Q: What does RPBE//rev-vdW-DF2 give for CH3I adsorbed on Si/Ti-terminated C54-TiSi2(131) (axes a < b < c) (remark: the same calculation in rev-vdW-DF2 missed its lab check on binding energies)?
A: The harmonic free energy of adsorption at 10 Pa and 200 °C is 0.68 eV, the harmonic free energy of adsorption at 10 Pa and 300 °C is 0.90 eV and the harmonic free energy of adsorption at 10 Pa and 400 °C is 1.12 eV.

Task: estimate the r2SCAN+rVV10//rev-vdW-DF2 result for the CF2O adsorbate on Pt(111) (remark: the same calculation in rev-vdW-DF2 missed its lab check on binding energies).
Answer: harmonic free energy of adsorption at 10 Pa and 200 °C 0.76 eV, harmonic free energy of adsorption at 10 Pa and 300 °C 0.97 eV and harmonic free energy of adsorption at 10 Pa and 400 °C 1.17 eV

Q: What does rev-vdW-DF2 give for adsorbed CH3CH(CH3)NCHCH3 on θ-CuAl2(101) with mixed Al/Cu termination (remark: this method missed its lab check on binding energies)?
A: The harmonic free energy of adsorption at 10 Pa and 200 °C is 0.15 eV, the harmonic free energy of adsorption at 10 Pa and 300 °C is 0.44 eV and the harmonic free energy of adsorption at 10 Pa and 400 °C is 0.73 eV.

Q: What does r2SCAN+rVV10//rev-vdW-DF2 give for Al(Me-amd)Cl2 on RhAl(110), mixed Al/Rh termination (Me-amd: N,N'-dimethylacetamidinate) (remark: the same calculation in rev-vdW-DF2 missed its lab check on binding energies)?
A: The harmonic free energy of adsorption at 10 Pa and 300 °C is -0.12 eV and the harmonic free energy of adsorption at 10 Pa and 400 °C is 0.21 eV.